1. SnMoTi2 [P4_2/mmc]: DFT-PBEsol (remark: doubtful: the cell is unstable against strain in DFT) elastic constant C11 -46.22 GPa, elastic constant C12 403.4 GPa, elastic constant C13 107.2 GPa, elastic constant C33 283.9 GPa, elastic constant C44 10.88 GPa
2. Pd3TiSiGe [P-6m2]: MACE-MPA-0 (machine-learned potential) elastic constant C11 -123.3 GPa, elastic constant C12 486.3 GPa, elastic constant C13 89.18 GPa, elastic constant C33 247.9 GPa, elastic constant C44 -5.13 GPa
3. SnCaSb2 [I-42d]: DFT-PBEsol (remark: doubtful: the cell is unstable against strain in DFT) elastic constant C11 72.54 GPa, elastic constant C12 37.35 GPa, elastic constant C13 23.79 GPa, elastic constant C33 15.45 GPa, elastic constant C44 4.52 GPa
4. Mo2TaHfGe2 [P4mm]: DFT-HSE06 (remark: doubtful: the cell is unstable against strain in DFT) elastic constant C11 202.1 GPa, elastic constant C12 258.8 GPa, elastic constant C13 132.2 GPa, elastic constant C33 392.4 GPa, elastic constant C44 78.18 GPa